Simulation summary

r²SCAN+D3(BJ) predicts that TeSePtS₆ (Cm, #8) (remark: doubtful: the cell and its end members may not have kept one structure) has an energy of mixing from Te2PtS6 and Se2PtS6 in the C2/m structure of 13.70 meV/atom.